Computed values

In experiments on Mn0.5Cr0.5O2 (alloy, orthorhombically distorted rutile, CaCl2 type, Pnnm), the saturation moment per atom is 0.107 μB.
Q: What does r²SCAN+U give for orthorhombic CrMnO4 [Cmcm, no. 63]?
A: The largest atom-resolved magnetic moment is 4.06 μB, the net magnetization is 0.77 T and the E(lowest non-FM order) − E(FM) is 2 meV per magnetic atom.

Q: What does Boltzmann equation in r²SCAN+rVV10, with In's mass set to 60 give for orthorhombic AlIn2N3 [Cmc2_1, no. 36] (temperature: 300, mass of: In, mass: 60.0)?
A: The Γ_4ph/Γ_total of heat-carrying phonons at 300 K (r2SCAN, BTE, mass of one element changed) is 3.5 %, the phonon mean free path at 50% cumulative lattice thermal conductivity at 300 K (BTE, r2SCAN, one element's mass changed) is 378.6 nm, the lattice thermal conductivity along the a axis at 300 K from the Boltzmann transport equation in r2SCAN with the atomic mass of one element changed is 57.44 W/m·K, the κ_L along b at 300 K (r2SCAN, phonon BTE, modified mass for one element) is 65.10 W/m·K and the c-axis lattice thermal conductivity at 300 K from the Boltzmann transport equation in r2SCAN with the atomic mass of one element altered is 65.87 W/m·K.

Experimentally, AlAs (F-43m) has a smallest direct gap of 3.13 eV (Gamma-Gamma), a band gap of 2.16 eV (cubic, indirect) and a density of 3.7 g/cm³.
Q: What does HSE06 give for zinc-blende AlAs [F-43m]?
A: The calculated E_g^dir is 2.85 eV, the calculated band-gap energy (incl. SOC) is 1.99 eV, the ρ is 3.69 g/cm^3 and the ΔE vs. competing phases is -615 meV/atom.

Q: What does r²SCAN give for MoTc [Pm-3m]?
A: The shear modulus G is 108 GPa and the elastic modulus is 290 GPa.

Task: estimate the r²SCAN result for rhombohedral BaCu2Rh [R3m, no. 160].
Answer: heat of formation -0.12 eV atom⁻¹

Task: estimate the r²SCANh, of the electrons alone, at long wavelengths result for monoclinic La2O4 [C2/m, no. 12].
Answer: optical anisotropy Δn 0.058 and n 1.972

Task: estimate the r²SCAN result for monoclinic F8Li2Ni3 [C2/m, no. 12].
Answer: ρ 3.94 g/cm^3, ΔE vs. competing phases 41 meV/atom and cohesive energy 4.35 eV atom⁻¹

Task: estimate the the Bethe-Salpeter equation for an X-ray absorption spectrum (on r²SCAN's bands) result for orthorhombic O20Sn7Ti3 [Cmmm, no. 65] (element: O, site: O1) (remark: at one of O's 6 sites).
Answer: BSE-calculated cross-section σ at the first peak of the oxygen K-edge NEXAFS spectrum 1.61 Mb

Q: What does r²SCAN+U give for the (201) surface of MnAlSbO5 [Pbam]?
A: The E_surf is 0.55 J/m^2.

Q: What does r²SCAN+U, with HSE06's ε∞ give for trigonal Li2MnO8Ti3 [P31c, no. 159]?
A: The ε(0) is 31.9.

Task: estimate the r²SCAN result for a (010)-oriented monoclinic GeLi2O4Zn surface [Pc, no. 7].
Answer: E_surf 0.90 J/m^2

Q: What does r²SCAN+rVV10 give for rhombohedral Dy3Se2 [R-3m, no. 166]?
A: The V/N is 25.8 Å³ per atom.

Q: What does r²SCAN+rVV10 give for Zr2Fe3Ni4 [C2/m]?
A: The calculated E_gap is 0.00 eV.

Task: estimate the PBEsol result for a (102)-oriented tetragonal Cu2Si2Y surface [I4/mmm, no. 139].
Answer: work function φ 3.68 eV

Q: What does Meep, on r²SCAN with the gap of HSE06 give for orthorhombic CrGaSe3 [Pnma, no. 62]?
A: The WGP ER (λ = 248 nm) is 34.2 dB and the WGP transmittance at 248 nm is 44 %.

Task: estimate the AMSET without the carriers' screening of phonons (r²SCAN's bands fitted to HSE06's, with spin-orbit coupling) result for monoclinic As3SbSi2Zn2 [C2, no. 5].
Answer: hole mobility at 600 K (AMSET) 173 cm²/Vs, thermoelectric power from AMSET for 10¹⁹ holes/cm³ at 600 K 349 uV/K, hole drift mobility along the second-best axis at T = 600 K from AMSET 166 cm²/Vs, inverse hole lifetime due to polar phonons in the impurity-free crystal at 600 K 21.1 per ps, polar optical phonon (POP) fraction of intrinsic hole scattering at 600 K 88 % and AMSET electrical conductivity at 600 K for a hole concentration of 10¹⁹ cm⁻³ 156 S/cm